Task: estimate the DFT-PBEsol result for BiAgS [Pnma].
Answer: enthalpy of formation -0.04 eV per atom

Task: estimate the mBEEF result for strontium hafnium oxide [Cmcm].
Answer: mean atomic volume 13.5 A^3/atom